First-principles data

We ran scalar-relativistic r2SCAN on the P–Bi pair (neutral atoms, isolated) (lowest-energy state found, μ > 0 for Bi(δ+) polarity) and found that its electric dipole moment at an internuclear distance of 2.2 Å is 1.94 D.
We ran ωB97X-D3(BJ) on gaseous CoCpI and found that its electric dipole moment is 3.70 D.
We ran scalar-relativistic r2SCAN on an isolated pair of neutral Ag and Sn atoms (lowest electronic state found, positive if the Sn end is positive) and found that its electric dipole moment at an internuclear distance of 0.35 Å is -1.29 D, its electric dipole moment at an internuclear distance of 0.4 Å is -1.30 D, its electric dipole moment at an internuclear distance of 0.45 Å is -1.56 D, its electric dipole moment at an internuclear distance of 0.5 Å is -2.05 D, its electric dipole moment at an internuclear distance of 0.6 Å is 1.11 D and its electric dipole moment at an internuclear distance of 0.7 Å is 0.87 D.
When gaseous Ru(CO)4(thf) (name: tetracarbonyl(tetrahydrofuran)ruthenium) is calculated with ωB97M-V without VV10//ωB97X-D3(BJ), the electric dipole moment is 5.88 D.
We ran ωB97M-V without VV10//ωB97X-D3(BJ) on gaseous SiMe(SiH3) (name: methyl(silyl)silicon) and found that its electric dipole moment is 1.09 D.
We ran ωB97M-V without VV10//ωB97X-D3(BJ) on gaseous SiI(OMe)2 (name: iododimethoxosilicon) and found that its electric dipole moment is 0.80 D.
When gaseous W(CH3N(CH3)NH)F5 is calculated with ωB97X-D3(BJ), the electric dipole moment is 7.93 D.
When the Ti–Te pair (neutral atoms, isolated) (lowest-energy state found, μ > 0 for Te(δ+) polarity) is calculated with scalar-relativistic r2SCAN, the electric dipole moment at an internuclear distance of 0.6 Å is -4.34 D, the electric dipole moment at an internuclear distance of 0.7 Å is -3.19 D, the electric dipole moment at an internuclear distance of 0.8 Å is -3.27 D, the electric dipole moment at an internuclear distance of 0.9 Å is -4.05 D, the electric dipole moment at an internuclear distance of 1 Å is -3.99 D and the electric dipole moment at an internuclear distance of 1.1 Å is -0.77 D.
We ran scalar-relativistic r2SCAN on the Na–W pair (neutral atoms, isolated) (lowest-energy state found, μ > 0 for W(δ+) polarity) and found that its electric dipole moment at an internuclear distance of 1.2 Å is -2.39 D, its electric dipole moment at an internuclear distance of 1.3 Å is -2.28 D, its electric dipole moment at an internuclear distance of 1.4 Å is -2.07 D, its electric dipole moment at an internuclear distance of 1.5 Å is -2.17 D, its electric dipole moment at an internuclear distance of 1.6 Å is -4.31 D and its electric dipole moment at an internuclear distance of 1.8 Å is -3.34 D.
When gaseous Si(NMe2)3(OH) is calculated with PBE0-D3(BJ), the molecular dipole moment is 1.22 D, the highest occupied molecular orbital (HOMO) energy is -5.99 eV, the calculated HOMO–LUMO gap is 5.70 eV, the ZPE correction to the electronic energy is 692.0 kJ/mol, the standard molar entropy at 298 K is 524 J/(mol K) and the harmonic frequency of the mode with the highest IR intensity is 1028 1/cm.
When gaseous Ag(hfac)(PF3) (hfac: hexafluoroacetylacetonato) is calculated with PBE0-D3(BJ), the molecular dipole moment is 4.40 D, the highest occupied molecular orbital (HOMO) energy is -7.50 eV, the calculated HOMO–LUMO gap is 5.21 eV, the ZPE correction to the electronic energy is 202.1 kJ/mol, the standard molar entropy at 298 K is 607 J/(mol K) and the harmonic frequency of the mode with the highest IR intensity is 1715 1/cm.
When the Nb–Ag pair (neutral atoms, isolated) (lowest-energy state found, μ > 0 for Ag(δ+) polarity) is calculated with scalar-relativistic r2SCAN, the electric dipole moment at an internuclear distance of 1.3 Å is -5.26 D, the electric dipole moment at an internuclear distance of 1.4 Å is -2.26 D, the electric dipole moment at an internuclear distance of 1.5 Å is -2.11 D, the electric dipole moment at an internuclear distance of 1.6 Å is -1.91 D, the electric dipole moment at an internuclear distance of 1.8 Å is -1.75 D and the electric dipole moment at an internuclear distance of 2 Å is -1.59 D.
We ran ωB97M-V without VV10//ωB97X-D3(BJ) on gaseous CdH (name: cadmium monohydride) and found that its electric dipole moment is 0.76 D.
We ran ωB97X-D3(BJ) on gaseous IrH(NH2)Cp(CO) and found that its electric dipole moment is 2.68 D.
When gaseous Mo(EtCp)2 (name: bis(ethylcyclopentadienyl)molybdenum) is calculated with ωB97M-V without VV10//ωB97X-D3(BJ), the electric dipole moment is 0.89 D.
When gaseous CH3SiH2SiH(CH3)CH3 is calculated with ωB97X-D3(BJ), the electric dipole moment is 0.77 D.